Simulation summary

1. Nb3Rh (space group Pm-3n), (100) surface: BEEF-vdW, on RPBE's structures adsorption energy of H by BEEF-vdW -0.74 eV
2. La3PtSi3 (space group Imm2): r2SCAN meta-GGA energy of formation -1.0 eV/atom
3. In<sub>2</sub>Sc<sub>4</sub>O<sub>9</sub>(0001) (space group P-3c1): the study of adsorption in HSE06 (starting from r²SCAN's structures) adsorption energy of F by HSE06 0.953 eV
4. TaAg<sub>2</sub>KSe<sub>4</sub>(010) (space group Ama2): r²SCAN+rVV10 surface energy 0.2 J/m2
5. ordered Cd<sub>0.8</sub>Zn<sub>0.2</sub>Te (space group I-4m2): r²SCAN+rVV10 energy of formation -0.5 eV/atom
6. Al<sub>4</sub>Y<sub>4</sub>O<sub>11</sub> (space group P1), Ni<sub>Al</sub>: the study of a defect (r²SCAN, along one configuration coordinate) width of the defect's emission band at half its height, at 300 K 0.66 eV, defect's Huang-Rhys factor 32.0
7. Pt<sub>40</sub>Fe<sub>15</sub>Re (space group P1): r2SCAN meta-GGA bulk modulus 231 GPa
8. PdLu<sub>2</sub>O<sub>4</sub> (space group Cmce): r2SCAN meta-GGA density 9.76 g/cm³, energy above competing phases 36 meV/atom, cohesive energy 6.29 eV/atom
9. Ga<sub>16</sub>Ag<sub>15</sub>TlSe<sub>24</sub>S<sub>8</sub> (space group P1): r²SCANh energy of formation -0.6 eV/atom
10. ordered AuIn<sub>0.5</sub>Al<sub>0.5</sub> (space group P2<sub>1</sub>/m): r2SCAN meta-GGA net moment 0.0 μB/atom
11. Mn<sub>6</sub>ZrGe<sub>6</sub>(10-11) (space group P6/mmm): RPBE work function 4.3 eV
12. PdCuAsSe<sub>2</sub> (space group P2<sub>1</sub>/c): r²SCANh volume 22 Å³/atom
13. Sn<sub>2</sub>La(151) (space group Cmmm): r2SCAN meta-GGA (remark: on (151), N next to La, H to La and Sn) barrier to splitting gaseous NH3 in r2SCAN 0.39 eV, barrier to splitting adsorbed NH3 in r2SCAN 1.27 eV, transition-state energy for splitting NH3 in r2SCAN 0.393 eV, energy of NH3's fragments side by side in r2SCAN -0.22 eV
14. La6Zn2O10(O2) (space group Cm), (221) surface: r2SCAN meta-GGA surface energy 0.8 J/m2
15. NdThCo4 (space group Pmmm): r2SCAN meta-GGA bulk modulus 105 GPa
16. CoFe<sub>4</sub>Ge<sub>2</sub> (space group R-3m): r2SCAN meta-GGA net moment 1.6 μB/atom
17. ZrCu<sub>4</sub>S<sub>4</sub> (space group I-42m): HSE06 hybrid DFT calculated least direct gap 2.06 eV, calculated band gap with spin-orbit coupling 1.63 eV
18. AlB2-type NbB2 (space group P6/mmm): the RPA on formation and cohesion (on r²SCAN's orbitals) formation energy by the RPA -0.74 eV per atom, cohesive energy by the RPA 6.79 eV per atom; vs experiment: formation enthalpy -246.9 kJ/mol (hexagonal), cohesive energy 480.3 kcal/mol (derived from formation enthalpy at 298 K)
19. Co3Ga2Ge2 (space group R-3m), (01-18) surface, no spin: r²SCAN+rVV10 work function 4.8 eV
20. Ir<sub>3</sub>Se<sub>8</sub> (space group R-3): r²SCAN+rVV10 shear modulus 66 GPa, Young's modulus 162 GPa
21. BeHg<sub>7</sub>Tl<sub>24</sub>Br<sub>40</sub>(101) (space group I-4m2): r2SCAN meta-GGA surface energy 0.1 J/m2
22. ReV<sub>8</sub>In<sub>7</sub>O<sub>32</sub> (space group C2/m): r2SCAN meta-GGA volume 13 Å³/atom
23. Fe<sub>8</sub>MnCu<sub>16</sub>Si<sub>7</sub>Se<sub>32</sub> (space group C2): r2SCAN meta-GGA (remark: the magnetic order is undecided) largest atomic moment 3.96 μB, magnetisation 0.00 T, size of the spin polarisation at Fermi level 0.00 %, lead of parallel spins over the best other order -26 meV per magnetic atom
24. Sr<sub>2</sub>GeO<sub>4</sub> (space group Pna2<sub>1</sub>), As<sub>Ge</sub>: the study of a defect (r²SCAN, against HSE06's band edges) defect's formation energy in mid-gap, under the growth that favours it -0.70 eV